DFT results

Crystal & Space group & System & Theory & Remark & Result \\
\hline
triclinic Nb4W3 & P1 & neutral vacancy on the Nb sublattice (site 2 of 4), 35-atom cell, W-rich & HSE & doubtful: it includes the strain energy of another functional's geometry & formation energy 4.53 eV \\
L12 Fe3Ga & Pm-3m & Ca substituting for Ga, 1 in 8 & r²SCAN & - & DOS within ~0.4 eV of EF 0.484 states/eV per atom; spin polarization near the Fermi level -45.55 %; total magnetic moment per cell 58.39 Bohr magnetons; maximum spin magnetic moment on a single atom 2.587 Bohr magnetons \\
hexagonal BaCuBi & P-6m2 & - & r2SCAN+SOC & - & ΔEf -0.64 eV per atom \\
tetragonal SrMgPt2Zn & I-4m2 & - & r²SCAN & - & DOS within ~0.4 eV of EF 0.330 states/eV per atom \\
triclinic Ni5Sb2 & P-1 & Bi on the Sb site (10-fold site), 1 in 8 & HSE & - & energy of substitution 1.10 eV \\
orthorhombic ZrAgZnSn & Pmmm & neutral Zr on the Zn site, 32-atom cell, from the pure elements & r²SCAN & - & formation energy 0.23 eV \\
trigonal HfTi2MoN4 (11-20) & P-3m1 & 4.4 Å film & optB88-vdW & - & DOS within ~0.2 eV of EF 0.799 states/eV per atom \\
monoclinic RbTlCdSe2 (010) & C2/m & 6.6 Å film & GGA-PBEsol & - & CBM depth below vacuum 2.52 eV \\
monoclinic In2AlSb3 (010) & Cm & 5.8 Å film & HSE & - & work function 4.34 eV \\
monoclinic Y5SiSe5 (100) & C2/m & 6.1 Å film & r²SCAN & - & mean nearest-neighbour (NN) spacing 2.822 Å; slab thickness between the outermost nuclei 4.411 Å; minimum distance between any two atoms 2.757 Å \\
Ta6Al7 & - & thin (10-11)-oriented layer, about 13 Å thick, with Si for the outermost Al & HISS & - & theoretical bandgap energy 0.00 eV \\
Mg4PdAu2 & - & thin (0001)-oriented layer, about 15 Å thick (on the ordered crystal's own axes) & GGA-PBEsol & - & work function 3.50 eV \\
tetragonal ZrAuCu & I4mm & - & r²SCAN & - & DOS within ~0.2 eV of EF 0.526 states/eV per atom; average electron speed at the Fermi level 2.302 10⁵ m/s \\
rhombohedral Ba6AgN & R-3 & neutral H at an interstitial site, 32-atom cell & r²SCAN & - & DOS within ~0.4 eV of EF 1.009 states/eV per atom \\
hexagonal TiCu3Al2 (10-10) & P6_3/mmc & 3.5 Å film & SG4 & - & work function 4.24 eV \\
hexagonal KCoCl3 & P6_3/mmc & - & MACE-MPA-0 (machine-learned potential) & without LO-TO splitting & ω_max(Γ) 258 cm^-1 \\
orthorhombic Au5Cu (100) & Cmmm & 9.8 Å film & r²SCAN & doubtful & DOS within ~0.2 eV of EF 0.317 states/eV per atom \\
cubic Cu3Si (tricopper silicide) & Pm-3m & (111) face, 6.2 Å film & HSE & doubtful & work function 4.82 eV \\
TaNb4Si3 & C2/c & Ga substituting for Si (next to 8 Nb and 2 Si), 1 in 12 & r²SCAN & - & unit-cell edge length a 11.26 Å; unit cell dimension b 10.04 Å; unit-cell parameter c 5.101 Å; average distance from the impurity site to the 10 nearest atoms 2.665 Å; relative change in volume per atom 0.474 % \\
GeSi3C3Sn & Amm2 & - & HSE & doubtful: it includes the strain energy of another functional's geometry & ΔEf 0.27 eV per atom \\
Y4SnC2Bi & P-6m2 & - & r²SCAN & - & unit-cell edge length a 3.667 Å; unit-cell parameter c 15.56 Å \\
orthorhombic In2Ga3PAs4 & Imm2 & - & r²SCAN & - & ΔEf -0.42 eV per atom \\
L12 Ag3In (311) & - & 3.7 Å film & GGA-PBEsol & doubtful & DOS within ~0.2 eV of EF 0.480 states/eV per atom \\
trigonal Fe2Te & P-3m1 & isolated sheet, 2 layers & rVV10 & - & mean nearest-neighbour (NN) spacing 2.452 Å; z_max − z_min of the atomic positions 12.51 Å; mean interlayer distance 7.833 Å \\